DFT results

ωB97M-V//ωB97X-D3(BJ) predicts that the gas-phase dissociative ionization e⁻ + GaMe3(thf) → GaMe2(thf)⁺ + CH3 + 2 e⁻ (thf: tetrahydrofuran) (remark: not checked against measurements) has a 0 K thermochemical threshold energy of 7.99 eV.